DFT results

reaction CoF(NH₂)(g) → Co(NH₂)(g) + F(g) by r²SCAN-D4//ωB97X-D3(BJ) (remark: not checked against measurements; an electronic state is unsure) -> energy required to break the bond at T = 0 K 5.50 eV
reaction IrOF(g) → IrF(g) + O(g) by CCSD(T)//ωB97X-D3(BJ) (remark: not checked against measurements; some of this molecule's thresholds have a large triples correction; includes a large, rough spin-orbit shift) -> energy required to break the bond at T = 0 K 6.12 eV
gas-phase dissociation AsH2Me → AsH2 + CH3 by r²SCAN-D4//ωB97X-D3(BJ) (remark: not checked against measurements) -> energy required to break the bond at T = 0 K 2.44 eV
gas-phase dissociation TeH(SMe) → Te(SMe) + H by PBE0-D3(BJ)//ωB97X-D3(BJ) (remark: not checked against measurements) -> energy required to break the bond at T = 0 K 2.45 eV
reaction SnCl₂(g) → SnCl(g) + Cl(g) by B2GP-PLYP-D3(BJ)//ωB97X-D3(BJ) (remark: not checked against measurements) -> energy required to break the bond at T = 0 K 3.90 eV
gas-phase dissociation AsH(vinyl) → As(vinyl) + H by PBE0-D3(BJ)//ωB97X-D3(BJ) (remark: not checked against measurements) -> energy required to break the bond at T = 0 K 2.85 eV
gas-phase dissociation n-C3F7OCH3 → CF3CF2CF2OCH2 + H, parent molecule: heptafluoropropyl methyl ether by r²SCAN-D4//ωB97X-D3(BJ) (remark: not checked against measurements) -> energy required to break the bond at T = 0 K 4.07 eV
gas-phase dissociation YCl3(SMe2) → YCl2(SMe2) + Cl by r²SCAN-D4//ωB97X-D3(BJ) (remark: not checked against measurements) -> energy required to break the bond at T = 0 K 5.70 eV
gas-phase dissociation Co(acac)3 → Co(acac)2 + acac, acac: acetylacetonato by r²SCAN-D4//ωB97X-D3(BJ) (remark: not checked against measurements) -> energy required to break the bond at T = 0 K 2.58 eV
gas-phase dissociation tBuNH2 → tBu + NH2, parent molecule: tert-butylamine by ωB97M-V//ωB97X-D3(BJ) (remark: not checked against measurements) -> energy required to break the bond at T = 0 K 3.59 eV
the gas-phase dissociation H2SO4 → HOSO3 + H, parent molecule: sulfuric acid by PBE0-D3(BJ)//ωB97X-D3(BJ) (remark: not checked against measurements) -> energy required to break the bond at T = 0 K 4.41 eV
reaction CHFCl(g) → CHF(g) + Cl(g) by PBE0-D3(BJ)//ωB97X-D3(BJ) (remark: not checked against measurements) -> energy required to break the bond at T = 0 K 3.80 eV
reaction CoI(CO)₃(g) → Co(CO)₃(g) + I(g) by r²SCAN-D4//ωB97X-D3(BJ) (remark: not checked against measurements; a ground state's spin is unsure) -> energy required to break the bond at T = 0 K 2.29 eV
gas-phase dissociation HfCp2F2 → HfCpF2 + Cp by ωB97M-V//ωB97X-D3(BJ) (remark: not checked against measurements) -> energy required to break the bond at T = 0 K 4.05 eV
gas-phase dissociation AsEt → As + C2H5 by r²SCAN-D4//ωB97X-D3(BJ) (remark: not checked against measurements) -> energy required to break the bond at T = 0 K 2.17 eV
the gas-phase dissociation SnO(OH)2 → SnO(OH) + OH by B2GP-PLYP-D3(BJ)//ωB97X-D3(BJ) (remark: not checked against measurements) -> energy required to break the bond at T = 0 K 3.02 eV
gas-phase dissociation TaCl(NMe2) → Ta(NMe2) + Cl by CCSD(T)//ωB97X-D3(BJ) (remark: not checked against measurements; a ground state's spin is unsure) -> energy required to break the bond at T = 0 K 5.01 eV
the gas-phase dissociation SiHFI2 → SiFI2 + H by CCSD(T)//ωB97X-D3(BJ) (remark: not checked against measurements) -> energy required to break the bond at T = 0 K 3.75 eV
dissociation of gaseous Cu(C₂H₄) into Cu and C₂H₄ by r²SCAN-D4//ωB97X-D3(BJ) (remark: not checked against measurements) -> energy required to break the bond at T = 0 K 0.46 eV
gas-phase dissociation iPrNH2 → CH3CH(CH2)NH2 + H, parent molecule: isopropylamine by CCSD(T)//ωB97X-D3(BJ) (remark: not checked against measurements) -> energy required to break the bond at T = 0 K 4.34 eV
gas-phase dissociation SiCl2(NEtMe) → SiCl(NEtMe) + Cl by PBE0-D3(BJ)//ωB97X-D3(BJ) (remark: not checked against measurements) -> energy required to break the bond at T = 0 K 2.85 eV
the gas-phase dissociation Al(tBu)Cl2 → AlCl2 + tBu by r²SCAN-D4//ωB97X-D3(BJ) (remark: not checked against measurements) -> energy required to break the bond at T = 0 K 2.65 eV
the gas-phase dissociation TiF2(NH3) → TiF(NH3) + F by PBE0-D3(BJ)//ωB97X-D3(BJ) (remark: not checked against measurements; a ground state's spin is unsure) -> energy required to break the bond at T = 0 K 6.51 eV
reaction MoHF(g) → MoF(g) + H(g) by B2GP-PLYP-D3(BJ)//ωB97X-D3(BJ) (remark: not checked against measurements) -> energy required to break the bond at T = 0 K 2.52 eV